crystal; symmetry; case; functional; result
AgPS3; C2/m; -; r²SCAN; "electrons per atom (filled shells, Ag 4d) 9.9; band centre from the valence band top (filled shells, Ag 4d) -2.87 eV; electrons per atom (filled shells, P 3p) 2.8; electrons per atom (filled shells, S 3p) 4.5; band centre from the valence band top (filled shells, S 3p) -3.10 eV"
cesium copper iron chloride (CsCuFe₂Cl₈); C2/m; -; r²SCAN+U+rVV10; "nearest neighbours (Fe–Cl) 2.19 Å; nearest neighbours (Cu–Cl) 2.36 Å; nearest neighbours (Cs–Cl) 3.52 Å"
magnesium rhodium antimonide (MgRh₂Sb); I4/mmm; -; r²SCAN; energy of formation -0.56 eV/atom
potassium plutonium tin bromide (K₂PuSnBr₈); P2/m; 119Sn nuclear gamma resonance (NGR) spectrum; r²SCAN; "isomer shift against CaSnO3 or SnO2 (Sn) 2.90 mm/s; quadrupole splitting (Sn) 0.87 mm/s; field gradient Vzz (Sn) -10.4 ×10²¹ V/m²; field gradient's asymmetry (Sn) 0.21"
CuAuBi; P-3m1; -; r²SCAN+rVV10; states at the Fermi level 0.31 per eV per atom
KY(CO3)2; C2/c; -; r²SCAN; "electrons per atom (filled shells, O 2p) 4.8; band centre from the valence band top (filled shells, O 2p) -3.10 eV"
cesium neodymium bismuth selenide (Cs₃Nd₂BiSe₆); C2/m; -; r²SCAN+rVV10; "hole mass (along b) 1.1 m_e; hole mass (at 6° from a) 1.2 m_e; hole mass (at 6° from the normal to the ab plane) 7.2 m_e"
intermetallic Ir₂ZrIn; Pmmm; 193Ir nuclear gamma resonance (NGR) spectrum; r²SCAN; isomer shift against Ir metal (Ir) 0.15 mm/s
LiIO4; P21/c; -; r²SCAN; "quadrupole coupling size (I) 54.6 MHz; highest NQR line (I) 15.2 MHz"
intermetallic Pd₆Zn; R-3m; -; r²SCAN; volume 14.8 Å³/atom
intermetallic TaVFe₄; F-43m; -; r²SCAN; "sizes of spin moments (with spin-orbit coupling, Ta) 0.56 μB; sizes of spin moments (with spin-orbit coupling, V) 1.95 μB; sizes of spin moments (with spin-orbit coupling, Fe) 2.23 μB; net spin moment (with spin-orbit coupling) 5.63 μB per formula unit"
intermetallic ZrCuAu; I4mm; -; r²SCAN; net moment 0.00 μB/atom